Computed values

Task: estimate the GGA-PBEsol result for Pd5Co3 in P4/mmm (biaxially strained by +1.5% in the (001) plane).
Answer: net spin moment 0.9 μB per atom

Task: estimate the optB88-vdW result for Ga2Ni2ScSr in P-3m1.
Answer: atomic volume 19 Å³/atom